Simulation summary

compound, symmetry, case, functional, remark, result, measured
Hg3CdS4, P-43m, -, PET-OMat-S (machine-learned potential), -, atomic volume 26.8 A^3/atom, -
Mg2PbSnSe4, P2/m, -, HSE06 hybrid DFT, -, computed Eg (direct) 0.993 eV, -
TaNbSe, I4mm, -, mTASK, -, electronic DOS in a window of about ±0.4 eV centered on the Fermi energy 0.486 states/eV per atom, -
Ba2MnB2O6, "C2/m, #12", spins alternating (001) planes, MS1, -, atomic volume 13.2 A^3/atom, -
ZnSiP2, "Pna2_1, #33", -, HSE06 hybrid DFT, -, length of lattice vector a 6.465 Å; b-axis lattice constant 7.597 Å; unit cell dimension c 6.208 Å; mass per unit volume 3.385 g cm⁻³; mean nearest-neighbour distance 2.272 Å; shortest Si–X distance (X in the first shell) 2.234 Å, "ZnSiP2 (chalcopyrite, I-42d): density 3.393 g/cm³ (single crystal, 298 K, X-ray density)"
CuPt-ordered GaP0.5As0.5, -, -, GLLB-SC, -, computed E_gap 1.78 eV, "GaP0.5As0.5 (alloy, F-43m): band gap 2.05 eV"
Zr3NiGe2Si2, "Pmm2, #25", -, optB88-vdW, -, electronic DOS in a window of about ±0.2 eV centered on the Fermi energy 0.393 states/eV per atom, -
CsRb2RhO4, "I-4m2, #119", -, HSE06 hybrid DFT, -, mass per unit volume 4.618 g cm⁻³; mean nearest-neighbour distance 2.271 Å; length of lattice vector a 6.601 Å; unit cell dimension c 7.771 Å; Rh-site bond length averaged over the 4 nearest neighbours 1.837 Å, -
Sr3Pd7Cu2, "R-3m, #166", at 2.5 GPa, DFT (PBEsol), -, atomic volume 17.9 A^3/atom, -
ScRh2Ga, Cmcm, -, DFT (PBEsol), -, Debye temperature (elastic) 333.1 K, -
ordered EuS0.5Te0.5, "P4/mmm, #123", "+3% uniaxial strain along [100], other dimensions held", DFT (PBEsol), "doubtful: the average over energy may be far from the value at the Fermi level itself, and can even change the other way", electronic DOS in a window of about ±0.2 eV centered on the Fermi energy 2.185 states/eV per atom, -
RbAu2PSe4, "I222, #23", +1.5% biaxial strain in the (001) plane, MVS, -, electron band mass 0.87 m0, -